Within DFT-r2SCAN, Au1 Ga1 Pd2 (space group P4/mmm, no. 123) is found to have a DOS at EF with SOC of 0.30 per eV per atom.

FrAuH2 (space group R-3m) was studied in DFT-HSE06, where its calculated minimum direct band gap equals 4.32 eV, its calculated SOC-corrected band gap equals 3.93 eV and its calculated lowest direct energy gap with spin–orbit effects equals 4.03 eV.

Al1 Fe1 O5 Ti1 (space group Cmc21, no. 36) was studied in r2SCAN+U, where its ratio of bulk to shear moduli (K/G) equals 2.30, its P-wave velocity VP equals 8.85 km s⁻¹, its speed of sound (transverse waves) equals 4.64 km s⁻¹, its mean sound speed equals 5.19 km s⁻¹, its ΘD equals 699 K and its minimum lattice thermal conductivity equals 2.1 W/mK.

Within DFT-r2SCAN, Cu2 Gd1 O2 S2 Y1 (space group P4mm, no. 99) is found to have a main component Vzz of the EFG tensor at Cu of 0.22 ×10²¹ V/m², a Cu quadrupolar asymmetry parameter ηQ of 0.45, a magnitude of CQ(Cu) of 1.15 MHz, a highest ν_NQR(Cu) of 0.592 MHz, a main component Vzz of the EFG tensor at O of 1.19 ×10²¹ V/m² and an O quadrupolar asymmetry parameter ηQ of 0.17.

Within r2SCAN+rVV10, Td-NbIrTe4 is found to have a B0 of 40 GPa.

Within r2SCAN+rVV10, CsRb3K4Br8 (space group R-3m) is found to have a distance between the nearest potassium and bromine atoms of 3.24 Å, a distance between the nearest rubidium and bromine atoms of 3.43 Å and a distance between the nearest cesium and bromine atoms of 3.50 Å.

Cu1 In1 La1 (space group P-62m, no. 189) was studied in DFT-r2SCAN, where its average Bader charge of La equals 1.32 e, its average Bader charge of Cu equals -0.85 e and its average Bader charge of In equals -0.47 e.

Within DFT-r2SCAN, Ga1 Nb4 Si1 (space group P4/mcc, no. 124) is found to have a distance between nearest gallium atoms of 2.57 Å, a distance between nearest silicon atoms of 2.57 Å and a distance between the nearest niobium and silicon atoms of 2.63 Å.

Within DFT-r2SCAN, Al2 Ba1 Zn1 (space group R-3m, no. 166) is found to have a magnitude of CQ(Zn) of 11.7 MHz, a highest ν_NQR(Zn) of 3.50 MHz, a main component Vzz of the EFG tensor at Al of 0.05 ×10²¹ V/m², an Al quadrupolar asymmetry parameter ηQ of 0.00, a magnitude of CQ(Al) of 0.165 MHz and a highest ν_NQR(Al) of 0.049 MHz.

Within DFT-r2SCAN, Ca2PtGa6 (space group P-3m1) is found to have a distance between the nearest platinum and gallium atoms of 2.62 Å and a distance between the nearest calcium and gallium atoms of 3.11 Å.

C2 Rh1 Y1 (space group Amm2, no. 38) was studied in DFT-r2SCAN, where its formation energy equals -0.43 eV/atom.

Within DFT-r2SCAN, Al12 Ba2 Pd7 (space group P-6, no. 174) is found to have a width of the hyperbolic region of 0.00 eV and a mean interband ε″ (800–2500 nm) of 36.

Au2 Pd5 Zr1 (space group Pbam, no. 55) was studied in DFT-r2SCAN, where its real part of the dielectric function at 633 nm equals -2.4 and its imaginary permittivity ε″ at 633 nm equals 24.

Within DFT-HSE06, C7H7NO2S (space group P21/c, no. 14) is found to have a calculated minimum direct band gap of 2.80 eV and a calculated SOC-corrected band gap of 2.80 eV.

Ca3 P1 Sb1 (space group Cmcm, no. 63) was studied in r2SCAN+rVV10, where its distance to the convex hull equals 29 meV/atom, its crystal binding energy relative to isolated atoms equals 3.86 eV/atom, its density equals 3.05 g/cm³ and its formation energy E_f calculated with spin–orbit coupling (SOC) equals -1.258 eV/atom.

Ac3 Fe4 O12 Sr1 (space group Amm2, no. 38) was studied in r2SCAN+U, where its average Bader charge of Sr equals 1.63 e, its average Bader charge of Fe equals 1.91 e, its average Bader charge of Ac equals 2.29 e and its average Bader charge of O equals -1.34 e.

Fe1 Ta2 V1 (space group P4/mmm, no. 123) was studied in DFT-r2SCAN, where its logarithmic volume derivative of the magnetic moment equals 5.87 and its K equals 182 GPa.

Within DFT-r2SCAN, Fe3Al3Si2 (space group P-1) is found to have an elastic constant C11 of 261 GPa, an elastic constant C12 of 100 GPa, an elastic constant C13 of 72.7 GPa, an elastic constant C22 of 271 GPa, an elastic constant C23 of 81.8 GPa and an elastic constant C33 of 305 GPa.

Within DFT-r2SCAN, MnCo2Sn3 (space group Cmmm) is found to have a 5p-projected electron count per Sn site in the occupied bands of 2.8 and an occupied Sn 5p band centre relative to EF of -3.66 eV.

Fe1 Hf4 Pd1 (space group P4/mcc, no. 124) was studied in DFT-r2SCAN, where its formation energy equals -0.24 eV/atom.

Within DFT-r2SCAN, Mn4 Ta5 W1 (space group P4/mmm, no. 123) is found to have a lightness (L*) of 81, a CIE a* of 0.00, a b* value of 0.00 and a chroma C* of 0.00.

Within r2SCAN shifted to the HSE06 gap, Cu3 Sb4 Tb3 (space group I-43d, no. 220) is found to have a coefficient of direct absorption for 589 nm light of 57 per μm and an ideal solar conversion efficiency of a 0.5 micron thick PV cell without phonon-assisted absorption of 15.9 %.

Within DFT-r2SCAN, B3 O9 Sr3 Y1 (space group R-3, no. 148) is found to have a Bader volume averaged over Sr sites of 16.7 Å3, a Bader volume averaged over Y sites of 12.3 Å3, a Bader volume averaged over B sites of 1.6 Å3 and a Bader volume averaged over O sites of 15.6 Å3.

Within DFT-r2SCAN, Ca1 Ga1 Pt1 (space group P63/mmc, no. 194) is found to have a width of the hyperbolic region of 0.60 eV and a mean interband ε″ (800–2500 nm) of 9.2.